Computed values

| Crystal | Symmetry | Method | Result |
|---|---|---|---|
| RbCuF3 | I4/mcm | r2SCAN shifted to the HSE06 gap | threshold energy for direct absorption of 1 per micrometer 4.66 eV; calculated absorption threshold measured from the band-gap energy 0.03 eV; threshold energy for direct absorption of 10 per micrometer 4.66 eV; absorption coefficient at 589 nm from direct transitions 0.00 per μm; ideal solar conversion efficiency of a 0.5 micron thick PV cell without phonon-assisted absorption 0.0 % |
| β-CuGaO2 | - | r²SCAN | O 2p PDOS per atom integrated over occupied states 5.0; band center ε_2p − E_VBM of occupied O states -5.15 eV |
| tetragonal NiInTeO6 | P42nm | r2SCAN+U | EFG Vzz (Ni) -9.33 ×10²¹ V/m²; asymmetry parameter of the electric field gradient at Ni 0.07; size of the Ni NMR quadrupolar coupling CQ 36.5 MHz; maximum nickel nuclear quadrupole resonance (NQR) frequency 18.3 MHz; EFG Vzz (In) -7.13 ×10²¹ V/m²; asymmetry parameter of the electric field gradient at In 0.28 |
| tetragonal Pd12InSn3 | P4/mmm | r²SCAN | N_4d(EF) of Pd in states/(eV·Pd atom) 0.47; N_5s(EF) of In in states/(eV·In atom) 0.19; N_5p(EF) of In in states/(eV·In atom) 0.19; N_5s(EF) of Sn in states/(eV·Sn atom) 0.13; N_5p(EF) of Sn in states/(eV·Sn atom) 0.22 |
| orthorhombic YCo2Al8 | Pbam | r²SCAN | cell volume per atom 15.7 Å³/atom |
| Y6Cu5Au | Cmmm | r²SCAN | enthalpy of formation -0.34 eV/atom |
| orthorhombic Ag4Au2Ga | Cmmm | r²SCAN | Re εr at 633 nm wavelength -13; imaginary part of the dielectric constant at a wavelength of 633 nm 11 |
| orthorhombic Mn2GaAl | Pmmm | r²SCAN | unscreened Drude plasma energy 3.59 eV; lowest of the three principal unscreened plasma energies 2.75 eV; position of the lowest plasmon resonance 16.80 eV; absorptance averaged over the solar spectrum in the opaque limit 45 %; visible transmittance T_vis at a film thickness of 10 nm 28 %; width of the energy range where the principal components of Re ε differ in sign 0.00 eV |
| Tl3BO3 | P63/m | r²SCAN | EFG Vzz (Tl) -16.8 ×10²¹ V/m²; asymmetry parameter of the electric field gradient at Tl 0.29; EFG Vzz (B) 2.64 ×10²¹ V/m²; asymmetry parameter of the electric field gradient at B 0.00; size of the B NMR quadrupolar coupling CQ 2.60 MHz; maximum boron nuclear quadrupole resonance (NQR) frequency 1.30 MHz |
| monoclinic Rb3Sc2USe6 | C2/m | HSE06 | calculated energy band gap 0.88 eV |
| trigonal CaMg3Zn8 | P3m1 | r²SCAN | K0 68 GPa |
| monoclinic C10H4O2S2 | P21/c | r2SCAN+rVV10 | shear modulus μ 6.7 GPa; elastic modulus 17.6 GPa; ν 0.31; density ρ 1.78 g cm⁻³; bulk modulus −V(∂P/∂V) 15.0 GPa; A^U 4.1 |